Computed values

At the r²SCAN+U level, Mn₇O₁₂ (No. 2) shows a theoretical VBM–CBM gap of 1.40 eV.